First-principles data

| crystal | symmetry | system | theory | plasma frequency of the conduction electrons [eV] |
|---|---|---|---|---|
| CsCl-type YSb | Pm-3m | - | r2SCAN, from the optical spectrum | 3.72 |
| CaSc3AsSe3 | Pm-3m | wavelength: 555, thickness: 200 | PBEsol, from the optical spectrum | 4.36 |
| MnLuSi | Pnma | - | r2SCAN, from the optical spectrum | 2.07 |
| Pt5Ho2Si2 | P4/mmm | - | r2SCAN, from the optical spectrum | 2.92 |